Crystal	Symmetry	System	Functional	Remark	Result
C at the asymmetric 52.2° grain boundary (3 -4 0)/(2 -11 10) (Σ75) in fcc Ir	-	lowest arrangement found, 1.8 solute atoms per nm²	PBEsol + SOC + Landauer transport	the same calculation in r2SCAN missed its lab check on pure metals' clean boundaries	segregation-induced change in GB specific resistance 0.022 fΩ m²; ASR (area-specific resistance) 0.634 fΩ m²; average reflection probability R for electrons incident from the (3 -4 0) grain 55.4 %; average reflection probability R for electrons incident from the (2 -11 10) grain 54.8 %; conductance per area from the Landauer formula 0.8691 ×10¹⁵ S/m²
the gas-phase dissociative ionization e⁻ + SbCl3(thf) → SbCl2(thf)⁺ + Cl + 2 e⁻	-	thf: tetrahydrofuran	r2SCAN-D4//ωB97X-D3(BJ)	not checked against measurements	thermodynamic threshold (T = 0 K) 9.85 eV
the reaction HCHO* → HCO* + H* on Si/Ti-terminated C54-TiSi2(131) (axes a < b < c)	-	-	RPBE//rev-vdW-DF2	not checked against measurements	ΔE_rxn (species adsorbed separately) 0.30 eV
amorphous InGaZnO4 of low density (5.53 g/cm³)	-	O atom (bonded to 1 In, 1 Ga and 1 Zn; to 1 In, 1 Ga and 2 Zn without the defect; 3.11 Å from the defect) at an O vacancy with one H 2.2 Å away (charge -1; as H on metal; the missing O was bonded to 2 In and 1 Ga; the metals nearest to the vacant site are In at 1.4 Å, In at 1.9 Å, Ga at 2.9 Å, Zn at 3.0 Å and Ga at 3.1 Å)	r²SCAN	not checked against measurements; a learned potential made the glass; it may ionize in a larger cell; metals trap two of the electrons, and in HSE06 such forms are almost never as stable as charge +1; without the cell's charged background, about 0.2 eV higher per unit of positive charge; with the core hole its sign may differ	O 1s binding energy shift in the initial-state approximation, relative to the O mean in the pristine film -0.07 eV; initial-state chemical shift of the O 1s XPS binding energy from the same atom's defect-free value -0.22 eV
clean titanium (0001) surface	-	ordered monolayer of the amine C6H7N (R-NH2 → RNH2*, R = phenyl), grafting density 3.37 molecules/nm², 1 per simulation cell	optB88-vdW on rev-vdW-DF2 geometries	not checked against measurements; r2SCAN+rVV10's magnetism here may be an artefact; noisy by about 0.05 eV	work function Φ of the uncoated substrate 4.58 eV
interstitial lanthanum impurity in amorphous hydrogenated silicon-rich nitride (SiN:H, 13% H)	-	charge: +1, configurational average over supercells	r²SCAN	not checked against measurements; the glass is a bond-switching model	barrier for 10 Å migration out of its deepest site 3.23 eV
thermal ALD cycle [CuCl]3/purge/Al(CH3)3/purge for Cu growth on Cu(111)	-	doses: 10 Pa for 2 s then 100 Pa for 10 s, with 5 s purges	a mean-field microkinetic model on RPBE//rev-vdW-DF2 (worse than guessing on published processes)	this model missed its lab check; growth may be false or begin too cold, as the functionals may put it too far downhill; saturation is unsure, as dense layers rebuild the surface; no growth of Cu	net growth per cycle (GPC) of Cu at 100 °C 0.0063 atoms/nm²; net growth per cycle (GPC) of Cu at 200 °C 0.061 atoms/nm²; net growth per cycle (GPC) of Cu at 300 °C 0.11 atoms/nm²
Cl penetration TS at Al3Ta(110) (Al-terminated)	-	areal density 1.4 Cl nm⁻², hop between the lowest-energy on-surface site and the lowest-energy site 2.15–5 Å beneath the surface	rev-vdW-DF2	rough, as the saddle is mainly a motion of other atoms; the saddle leads to a state with a displaced host atom	Cl vibrational frequency (lower of two transverse modes, frozen lattice) 174 1/cm; vibrational wavenumber of Cl in the frozen host (upper of two modes normal to the path) 325 1/cm
amorphous oxide with a metal composition of In:Ga:Zn = 3:2:1	-	In atom (bonded to 6 O; 2.64 Å from the defect) at interstitial H (charge +1; as a hydroxyl; nearest metals Ga at 2.5 Å, In at 2.6 Å, In at 2.8 Å, In at 3.1 Å and In at 3.3 Å)	HSE06 on r2SCAN geometries	such values missed their lab check, which had only other elements; a learned potential made the glass	quadrupole coupling constant C_Q of ¹¹⁵In -65 MHz
hexagonal SiC	P63mc, No. 186	struck C lattice atom, 4H polytype, PKA on one of the inequivalent sites with 4 Si nearest neighbors, 192-atom supercell at 0 K, recoil along [0.01 0.04 -0.05 1], 69° from the direction to a bonded neighbor, impact parameter 0.1 Å with the Si atom 3.1 Å ahead, single trajectory at a PKA energy of 67.5 eV	r²SCAN	not checked against measurements	total formation energy of the relaxed residual defects 5.96 eV
an extra O atom in amorphous W4N	-	mean over cells, most stable site half filled in equilibrium with ideal triplet O2 gas	r²SCAN	not checked against measurements; a site's energy may be too low, if the glass itself settled; a most stable site has a host atom moved to another place, and a lower one may have been missed; the glass itself settled at a site, which makes this unsure; a cell of the glass isn't fully settled; the search's rougher settings may have chosen the wrong site or path; a learned potential made the glass	log₁₀(P_gas/1 bar) at T = 25 °C -87.6; log₁₀(P_gas/1 bar) at T = 100 °C -68.0; log₁₀(P_gas/1 bar) at T = 400 °C -33.4
gaseous Hf(SiH3)(NMe2)3⁺	-	doublet, cation of: tris(dimethylamido)(silyl)hafnium	ωB97X-D3(BJ)	-	θ_max(N–Hf–Si) 115 degrees